Calculated properties

bilayer of ZrSSe (S-Zr-Se from the bottom) on ZrSSe (Se-Zr-S from the bottom) in AcB CaB stacking, site order: bottom to top, uppercase = anion / rev-vdW-DF2 with spin-orbit coupling (remark: not checked against measurements) / calculated VBM–CBM gap 0.5 eV
O3 adsorbed on bare TiC(100), coverage 0.82 per nm², intact / r2SCAN+rVV10 (remark: at best metastable, as a reacted form is lower in r2SCAN+rVV10) / deformation energy of the surface 0.66 eV / deformation energy of the adsorbate 0.58 eV / interaction energy of adsorbate and substrate frozen in their adsorbed geometries -3.64 eV / dispersion component of the adsorption energy from the nonlocal correlation functional -0.20 eV / change in zero-point vibrational energy on adsorption 0.02 eV / maximum adsorbate vibrational wavenumber (harmonic approximation) 900 cm⁻¹
wurtzite Al0.75Y0.25N(0001) film sandwiched between two Ni(111) electrodes under short-circuit boundary conditions, single-domain film of 8 cation layers, minority cations ordered in zigzag chains, sharp interfaces, fcc Ni electrodes strained to the film lattice / LDA on r2SCAN+rVV10 geometries (remark: the same calculation in HSE06 missed its lab check) / electron SBH at the interface on the tail side of the polarization vector 1.20 eV / electron injection barrier at the electrode to which the polarization points 1.56 eV / Φp (P pointing away from the interface) 1.57 eV / p-type Schottky barrier with polarisation pointing towards the interface 1.22 eV
monoclinic HfO2 (P21/c), In on Hf's site next to Zr on Hf's site, charge +1, spin 1, about C1 symmetry, nucleus: Hf with 7 O at 2.07 to 2.19 Å, 3.71 Å from the atom with the most spin / r2SCAN on HSE06 geometries (remark: the isotropic part lacks core polarization) / ¹⁷⁷Hf isotropic hyperfine parameter a_iso -10.8 MHz / ¹⁷⁷Hf anisotropic hyperfine parameter b (A∥ = a + 2b) 0.35 MHz
(0001) face of beta-Si3N4 bearing 6.0 NH2 and 6.0 NH species per square nanometre, N atom (in C7H13N2Zr; bonded to 2 C and Zr; accepting an H bond from N) of the adsorbed product of the step N-Zr(C5H5)(NMe2)2* + NH3 → N-Zr(C5H5)(NH2)(NMe2)* + HNMe2 (earlier: ZrCp(NMe2)3 binds at N-H and loses NMe2 as HNMe2), θ = 0.67 nm⁻² / HSE06 ΔSCF on r2SCAN+rVV10 geometries (remark: not checked against measurements; the product may have lower forms) / N 1s CLS relative to gas-phase ZrCp(NMe2)3 reference (N bonded to 2 C and Zr, mean over 3 atoms) -1.04 eV
heavily vanadium-doped germanium (Fd-3m, 3.12% of sites substituted, 1.4×10²¹ cm⁻³), neutral dopants in a periodic supercell, undoped r2SCAN lattice parameters, without SOC, CBM taken at L / TASK on r2SCAN geometries (remark: not checked against measurements) / number of mobile holes per impurity atom 1
α-cristobalite SiO2(101) with 4.9 single silanols per nm², reaction Al-O-H* + SiCl4 → Al-O-SiCl3* + HCl (next cycle's ligand exchange; following O-H* + AlMe3 → O-AlMe2* + CH4 and then O-AlMe2* + H2O → O-AlMe(OH)* + CH4 and then O-AlMe(OH)* + H2O → O-Al(OH)2* + CH4; the grafted Al is bonded to one O and one OH of the surface), 1.63 nm² cell / r2SCAN+rVV10 (remark: the starting surface has a lower form) / zero-point vibrational energy (ZPVE) correction to the barrier from the adsorbed state 0.02 eV / zero-point correction to ETS − E(separated reactants) 0.02 eV / ZPE correction to E_ads (before reaction) 0.01 eV / zero-point vibrational energy (ZPVE) correction to the energy of reaction, from separated reactants to separated products -0.08 eV
cubic ZrN (Fm-3m), vacancy-assisted Cd migration, replacing nitrogen, with a nitrogen-site vacancy as its partner / DFT (r2SCAN) / QTAIM charge of Cd in the ground-state configuration -1.26 e / magnetic moment of the cadmium atom in the minimum-energy configuration 0 μ_B / relaxation volume in the lowest-energy state 18.5 Å^3 / shortest Cd-Zr distance in the lowest-energy state 2.53 Å / shortest Cd-N distance in the lowest-energy state 3.27 Å
amorphous In-Ga-Zn oxide (In:Ga:Zn = 3:2:1), O atom (bonded to 1 In, 1 Ga and 1 Zn; 3.20 Å from the defect) at interstitial H (charge +1; as a hydroxyl; nearest metals Ga at 2.3 Å, Zn at 2.5 Å, Ga at 2.7 Å, In at 2.7 Å and Ga at 3.0 Å) / HSE06 on r2SCAN geometries (remark: such values missed their lab check; a learned potential made the glass) / ¹⁷O quadrupolar coupling constant C_Q 5.15 MHz
the fourth transition state in the aqueous cleavage of the Si-Si bond of SiF3-SiH(SiH3)2 (a cluster model of silicon) by F⁻, 3 further explicit waters, etchant at 1 mol/L, associative path; at this point: 2 H transfers / B3LYP-D4/C-PCM / Si–Si(leaving group) distance 5.245 Å / magnitude of the imaginary wavenumber 461 cm⁻¹
wurtzite ZnO (P63mc), Al on Zn's site next to Li on Zn's site, in its lowest form at each charge / DD-r2SCAN (remark: not checked against measurements) / lowest principal elastic dipole moment at charge 0 (positive sign: defect expands the lattice) -6.9 eV / median of the three elastic dipole tensor eigenvalues for the defect with charge 0 (positive when the crystal tends to expand) -6.5 eV / largest principal value of the elastic dipole tensor in charge state 0 (positive for lattice expansion) -6.2 eV
W(CO)6 on Si(111) terminated by one Cl atom per surface Si atom, molecular adsorption, coverage 0.87 nm⁻² / r2SCAN+rVV10 / closest-contact distance between adsorbate O and surface Cl atoms not bonded to each other 3.31 Å
hexagonal MoP (P-6m2), freestanding NW (wire axis ∥ [0001], D = 2.05 nm), 73-atom Mo37P36 repeat unit / DFT (r2SCAN) (remark: magnetic here, unlike the bulk, perhaps spuriously; functionals differ widely on its moments; its moments gain little, and may vanish with more k-points) / largest atomic moment, m_max 0.17 μ_B / minimum atomic magnetic moment m_min (negative when opposite to the largest moment) -0.14 μ_B / net magnetic moment per 73-atom cell (sum of atomic moments) 0.20 μ_B
rutile SnO2, Tc_Sn, charge +2, spin 1/2, about D2h symmetry, nucleus: O with 1 Tc at 1.93 Å and 2 Sn at 2.14 to 2.17 Å, 1.93 Å from the atom with the most spin, mean of 4 alike / r2SCAN on HSE06 geometries (remark: in a test radical the isotropic part was over 25% off the all-electron value) / isotropic part of the ¹⁷O hyperfine tensor -3.75 MHz / anisotropic ¹⁷O hyperfine coupling constant b (A∥ = a + 2b) -6.26 MHz
[In(C5H7O2)2(H2O)2]+ in water, octahedral, singlet, ligand bound by 4 carbonyl O; ligand, in any protonation state: acetylacetonate / B3LYP-D4/C-PCM with no outer waters / r(O–H) for the most positive H 0.973 Å / vibrational ZPE 714.4 kJ mol⁻¹ / co-ordination number of the indium centre 6
amorphous In-Ga-Zn-O (In:Ga:Zn = 2:1:1), In atom (bonded to 6 O at 2.11 to 2.25 Å), quenched sample no. 8, free of defects / DFT (r2SCAN) (remark: such values missed their lab check, which had only other elements; a learned potential made the glass) / indium-115 quadrupolar coupling C_Q 102 MHz / EFG asymmetry parameter η 0.88
one N atom on free-standing graphene with a six-atom hole (one ring) whose 6 rim atoms each carry one H / r2SCAN+rVV10 (remark: not checked against measurements) / further energy gain over its best ordinary site (at a site where it displaces an atom of the sheet, at coarser settings) 2.16 eV
protonolysis reaction Al(CH3)2F(g) + HF(g) → Al(CH3)F2(g) + CH4(g) / transition-state theory with Eckart tunneling on ωB97M-V//ωB97X-D3(BJ) (remark: this method missed its lab check on rates; overstated, as the saddle lies below the reactants) / log10(k∞/k_coll) at 100 °C -1.2 / log10(k∞/k_coll) at 200 °C -1.8 / log10(k∞/k_coll) at 300 °C -2.2 / log10(k∞/k_coll) at 400 °C -2.4
Ti-O bond-breaking reaction in wet etching of Ti silicate by aqueous H3PO4 (cluster model Ti(OSiH3)2(OH)-OSiH3), microsolvated by 3 extra waters, 1 mol/L etchant, metal binds the entering ligand first / ωB97M-V/SMD//B3LYP-D4 (remark: this method missed its lab check; rough, as its top isn't a saddle; the metal has fewer neighbors than in many solids, so may react far more easily than its film; the metal may hold too few waters; ωB97M-V's barriers on metals are below measured ones; forms with a further bridge, which can be much lower, were left out) / gas-phase electronic contribution to ΔG‡ at 25 °C 57.7 kJ mol⁻¹ / continuum solvation term of the activation Gibbs energy ΔG‡ at 25 °C 7.0 kJ mol⁻¹ / ΔZPE term of the free-energy barrier ΔG‡ at 25 °C -9.0 kJ mol⁻¹ / thermal enthalpy correction to ΔG‡ (excluding ZPE) at 25 °C 0.5 kJ mol⁻¹ / ΔG‡ − ΔH‡ at 25 °C (entropic term, −TΔS‡) -3.2 kJ mol⁻¹
baddeleyite (ZrO2), vanadium on the Zr site, charge -2, spin 3/2, about C1 symmetry, nucleus: V with 6 O at 2.05 to 2.30 Å, part of the defect and with the most spin / PBEsol on HSE06 geometries / atomic spin population (Voronoi partitioning) 2.490 electrons
cubic HfC (Fm-3m), Au in solid solution, chemical potentials bounded by the elemental phases or spontaneous vacancy formation, competing compounds not considered / RPBE on r2SCAN geometries (remark: not checked against measurements) / Q_int (equilibrium, Hf-rich, from the most stable site) 7.49 eV / Q_int (equilibrium, C-rich, from the most stable site) 6.37 eV
amorphous In-Zn oxide (In:Zn = 5:1), In atom (bonded to 5 O at 2.08 to 2.20 Å), defect-free, quenched sample 6 / HSE06 on r2SCAN geometries (remark: such values missed their lab check, which had only other elements; a learned potential made the glass) / indium-115 quadrupolar coupling C_Q 232 MHz
wurtzite GaN (P63mc), (Fe_Ga + S_N) complex, charge 0, Cs symmetry, atom: the defect's S, with 3 Ga and 1 Fe as neighbours / DFT (r2SCAN) / Einstein wavenumber ν̃_E in the stiffest direction with the remaining atoms held fixed 384 cm⁻¹ / ν̃_E (intermediate-stiffness axis, all other atoms fixed) 376 cm⁻¹ / ν̃_E (softest axis, all other atoms fixed) 362 cm⁻¹
(100) HfF4 surface, ligand transfer F* + BCl3 → Cl* + BFCl2, which hands Cl to a top Hf atom (originally bonded to 6 F), 1.52 nm² supercell / rev-vdW-DF2//r2SCAN+rVV10 (remark: not checked against measurements) / ΔE_min of the bound states found relative to the separated reactants -0.79 eV / reaction energy from the most stable bound state found to the separated products 0.48 eV